Calculated properties

Q: What does DD-r2SCAN give for C on N's site next to a vacancy of Al in wurtzite AlN (space group P63mc) (net spin 1 μB at charge +3 and 0 μB at charge +2) (remark: it has rearranged away from the named sites; the same atoms are lower as another defect; an unsure charge correction)?
A: The (+2/+3) defect level above the top of the valence band is 1.52 eV and the (+2/+3) defect level below the bottom of the conduction band is 5.13 eV.

Q: What does r2SCAN meta-GGA give for a B–Be defect pair (BC–BeC) in cubic diamond (C) (most stable geometry for each charge state) (remark: the pair may not be bound)?
A: The (-2/-1) defect level above the top of the valence band is 2.89 eV, the pressure coefficient of ε(-1/-2) − EV is 0 meV/GPa and the pressure coefficient of the depth of the (-1/-2) charge transition level below the conduction band edge is 5 meV/GPa.